## monoclinic Cr3 O16 Se9 Si11 (No. 12)
r2SCAN+rVV10 results
density: 3.46 g/cm³
energy above competing phases: 35 meV/atom
cohesive energy: 5.54 eV/atom

## HfCo5 (P63mc)
r²SCAN results
density: 10.55 g/cm³
energy above competing phases: 39 meV/atom
cohesive energy: 5.13 eV/atom
states at Fermi level: 0.77 per eV per atom

## triclinic Cs2 S5 Si1 Ti1 (No. 2)
r2SCAN+rVV10 results
density: 2.88 g/cm³
energy above competing phases: 13 meV/atom
cohesive energy: 4.36 eV/atom

## triclinic Al3 Cl13 Cs2 Li2 (No. 1)
r2SCAN+rVV10 results
density: 2.54 g/cm³
cohesive energy: 3.70 eV/atom

## double perovskite Ca2MnReO6
r²SCAN results
density: 5.93 g/cm³
cohesive energy: 5.71 eV/atom

## monoclinic F9 Mn2 Rb3 (No. 5)
r2SCAN+U+rVV10 results
density: 4.04 g/cm³
energy above competing phases: 54 meV/atom

## rhombohedral Be3 Cr2 F12 (No. 148)
r2SCAN+U+rVV10 results
density: 3.52 g/cm³
energy above competing phases: 35 meV/atom

## monoclinic Li5 Ni13 O18 (No. 12)
r2SCAN+U results
density: 5.71 g/cm³
energy above competing phases: 15 meV/atom
states at Fermi level: 0.04 per eV per atom

## triclinic Fr1 Po6 Sn2 Tl1 (No. 1)
r²SCAN results
density: 7.18 g/cm³
energy above competing phases: 41 meV/atom

## rhombohedral Ga7 Sb5 Te3 (No. 160)
r²SCAN results
density: 5.49 g/cm³
energy above competing phases: 24 meV/atom
cohesive energy: 2.91 eV/atom

## Ti4Nb9 (I4/m)
GGA-PBEsol results
density: 7.62 g/cm³
states at Fermi level: 1.72 per eV per atom

## tetragonal Cu2 O3 Sr1 (No. 123)
r²SCAN results
density: 5.62 g/cm³
energy above competing phases: 215 meV/atom
cohesive energy: 4.34 eV/atom
states at Fermi level: 0.56 per eV per atom

## tetragonal Ge2 La1 Mn2 (No. 139)
r²SCAN results
density: 6.61 g/cm³

## monoclinic Cs4 Pb4 Pd1 Te1 (No. 12)
r2SCAN+rVV10 results
density: 6.30 g/cm³
energy above competing phases: 11 meV/atom
cohesive energy: 2.86 eV/atom
states at Fermi level: 0.17 per eV per atom

## orthorhombic I3 O1 P1 (No. 62)
r2SCAN+D4 results
density: 4.06 g/cm³
energy above competing phases: 108 meV/atom

## rhombohedral Cu3 O4 Rb2 (No. 166)
r²SCAN results
density: 4.74 g/cm³
energy above competing phases: 53 meV/atom
cohesive energy: 3.70 eV/atom